First-principles data

intermetallic Ta₂WCo₅ in Pmmm, #47, 8 GPa; GGA-PBEsol; volume 12 Å³ per atom
Sc4FeAl3 in P4/mmm; PET-OMat-S (machine-learned potential); shear modulus (Hill average) 48.49 GPa; Young's modulus (Hill average) 121.7 GPa; elastic constant C11 139.0 GPa; elastic constant C12 58.01 GPa; elastic constant C13 67.38 GPa; elastic constant C33 93.95 GPa
intermetallic Ru₃Pt in Imm2, #44, under +3% shear between [100] and [010]; r2SCAN meta-GGA; mean distance to the nearest neighbour 2.628 Å; shortest distance from Ru to its first shell of neighbours 2.618 Å; longest distance from Ru to its first shell of neighbours 2.735 Å
Al₃Ga₅Se₇S in P3m1, #156, 1 GPa; HSE06+D3; volume 24 Å³ per atom
Co₂HfSi₂ (cobalt hafnium silicide) in I4/mmm, #139, +3% axial strain in the [110] direction; r2SCAN meta-GGA; lattice constant a 3.748 Å; lattice constant c 9.458 Å; density 8.818 g/cm³; mean distance to the nearest neighbour 2.352 Å; shortest distance from Co to its first shell of neighbours 2.227 Å; longest distance from Co to its first shell of neighbours 2.227 Å
VTi₂S₄Te₂ in P3m1, #156; HSE06+D3(BJ); net magnetic moment 0.1 μB per atom
ordered Al₀.₅Ga₀.₅N in P3m1, #156; LAK; calculated band gap 3.7 eV
Bi₂RuAlO₆ (bismuth ruthenium aluminum oxide) in R3̄m, #166; PBEsol+U; net magnetic moment 0.1 μB per atom
Ti2Mo5Co in Pmmm, +1% uniaxial strain along [100]; PBEsol+DMFT; largest lasting moment of a d shell in the paramagnet 0.500 μB; largest instantaneous moment of a d shell 1.766 μB; mass enhancement of the quasiparticles 1.347
BaCuPO4 in I-4; PBEsol+D3(BJ); mean electron effective mass 0.52 electron masses
intermetallic Sc₆Ru₄CuAu in I4/mmm, #139, under +4.5% shear between [100] and [001]; r2SCAN meta-GGA; density of states within about 0.4 eV of the Fermi level 0.462 states/eV per atom; energy relative to the unstrained cell 5.953 meV/atom; shear stress 2.455 GPa
beta-krypton(II) fluoride in P4₂/mnm, #136; GLLB-SC (remark: doubtful); mean electron effective mass 2.13 electron masses
CsRbSrH₄ (cesium rubidium strontium hydride) in Cmcm, #63; PET-OMat-S (machine-learned potential) (remark: without LO-TO splitting); highest zone-center phonon frequency 1237 cm⁻¹
AgBaSeF in P4/nmm, #129; DFT-LDA; hole mass (harmonic mean over directions) 0.540 m_e; shear modulus (Hill average) 30.73 GPa; Young's modulus (Hill average) 80.75 GPa; elastic constant C11 129.1 GPa; elastic constant C12 44.50 GPa
LiS₈ (lithium sulfide) in Cm, #8, 3 GPa; r2SCAN meta-GGA; calculated band gap 0.0 eV
Mo3S4Te2 in P3m1, -1% biaxial strain in the (0001) plane; vdW-DF3-opt2; energy relative to the unstrained cell 3.160 meV/atom; mean in-plane stress, positive in tension -2.358 GPa
V3Ag2 in I4/mmm; HSE06 hybrid DFT (remark: without LO-TO splitting); highest zone-center phonon frequency 313 cm⁻¹
cadmium metagermanate in R3̄c, #167, 10 GPa; HSE06+D3(BJ); calculated smallest direct gap 3.349 eV
Ba₂BiTaO₆ (barium bismuth tantalum oxide) in C2/m, #12, -1.5% (010) biaxial strain; HSE06 hybrid DFT; volume 15 Å³ per atom
MgVI4 in P2/m; BEEF-vdW; volume 37 Å³ per atom
AlHf₂NbO₈ (aluminum hafnium niobium oxide) in I4̄m2, #119; SevenNet-l3i5 (machine-learned potential); formation energy -3.0 eV per atom
intermetallic Zr₃Ru₂Cu in P4/mmm, #123; GGA-PBEsol; volume 17 Å³ per atom
Ta₂Nb₂VC₅ (tantalum niobium vanadium carbide) in R3m, #160; MACE-MPA-0 (machine-learned potential); lowest optical phonon at the zone centre (negative if imaginary) 83.25 cm⁻¹
Y₃AlO₆ (yttrium aluminum oxide) in R3̄, #148, 9 GPa; HSE06 hybrid DFT; calculated smallest direct gap 6.401 eV